DFT results

Ga2CuAgTe3Se [Pc] by EV93 => calculated band-gap energy 0.00 eV